Calculations on a sheet of Cu2SeTe [Pmm2] (3 layers) with r²SCAN+rVV10 yield a density of electronic states g(E) within roughly 0.2 eV on either side of the Fermi level of 0.400 states/eV per atom.